DFT results

Crystal  System  Method  Internuclear distance of the ruthenium-hydrogen bond [angstrom]  Shortest Ru–Ru bond length [angstrom]  d_max(Ru–Ru) [angstrom]
bare Ru(0001)  surface Ru atom (bonded to H and 9 Ru; level with the adsorbate-free surface's top heavy atom; one of 3 alike) beside adsorbed atomic H, coverage 0.99 per nm²  r2SCAN+rVV10  1.89  2.59  2.73